Computed values

Task: estimate the DFT (r2SCAN) result for a Ru2Si/H-terminated diamond(111) stack.
Answer: interfacial energy per unit area (γ_int) 0.65 J/m2

Q: What does DFT (r2SCAN) give for a LaB6/ZnS(110) stack?
A: The interfacial energy per unit area (γ_int) is 0.89 J/m2.

Task: estimate the DFT (r2SCAN) result for a Nb3Sb/Ge(110) stack.
Answer: interfacial energy per unit area (γ_int) 0.68 J/m2

Q: What does DFT (r2SCAN) give for a Cu2As/InAlP2(110) stack?
A: The interfacial energy per unit area (γ_int) is 0.53 J/m2.

Q: What does DFT (r2SCAN) give for an Al/β-Ga2O3(010) stack?
A: The interfacial energy per unit area (γ_int) is -2.82 J/m2.

Q: What does DFT (r2SCAN) give for Nb3Pb on AlGaN2(0001)?
A: The interfacial energy per unit area (γ_int) is 0.71 J/m2.

Task: estimate the DFT (r2SCAN) result for a PtGa2/ZnTe(001) stack.
Answer: interfacial energy per unit area (γ_int) 0.75 J/m2

Task: estimate the DFT (r2SCAN) result for Mg on In2AsP(001).
Answer: interfacial energy per unit area (γ_int) -0.50 J/m2

Task: estimate the DFT (r2SCAN) result for TaRh3 on SiGe(001).
Answer: interfacial energy per unit area (γ_int) -0.10 J/m2

Task: estimate the DFT (r2SCAN) result for a PdIn/diamond(110) stack.
Answer: interfacial energy per unit area (γ_int) 4.54 J/m2

Q: What does DFT (r2SCAN) give for a Ni2In/AlGaSb2(001) stack?
A: The interfacial energy per unit area (γ_int) is 0.26 J/m2.

Task: estimate the DFT (r2SCAN) result for Zr5Si3 on diamond(111).
Answer: interfacial energy per unit area (γ_int) 2.82 J/m2

Task: estimate the DFT (r2SCAN) result for a CrB/ZnSe(001) stack.
Answer: interfacial energy per unit area (γ_int) 2.39 J/m2

Q: What does DFT (r2SCAN) give for a Ta2B/AlN(000-1) stack?
A: The interfacial energy per unit area (γ_int) is 3.10 J/m2.

Q: What does DFT (r2SCAN) give for a PdCoO2/c-BN(110) stack?
A: The interfacial energy per unit area (γ_int) is 0.89 J/m2.

Task: estimate the DFT (r2SCAN) result for a NbNi3/InGaP2(001) stack.
Answer: interfacial energy per unit area (γ_int) 0.32 J/m2

Task: estimate the DFT (r2SCAN) result for a Sm/AlGaSb2(110) stack.
Answer: interfacial energy per unit area (γ_int) -2.35 J/m2

Task: estimate the DFT (r2SCAN) result for a ScCu/InGaAs2(110) stack.
Answer: interfacial energy per unit area (γ_int) -1.13 J/m2

Task: estimate the DFT (r2SCAN) result for a ScAs/AlSb(001) stack.
Answer: interfacial energy per unit area (γ_int) 0.92 J/m2

Task: estimate the DFT (r2SCAN) result for an YGa2/GaN(10-10) stack.
Answer: interfacial energy per unit area (γ_int) 1.04 J/m2

Q: What does DFT (r2SCAN) give for an IrO2/GaAs(110) stack?
A: The interfacial energy per unit area (γ_int) is -2.13 J/m2.

Task: estimate the DFT (r2SCAN) result for a Mo3Si/Si(110) stack, with interfacial Y.
Answer: interfacial energy per unit area (γ_int) 0.82 J/m2

Task: estimate the DFT (r2SCAN) result for a ZrNi2Si2/GaN(000-1) stack.
Answer: interfacial energy per unit area (γ_int) 0.61 J/m2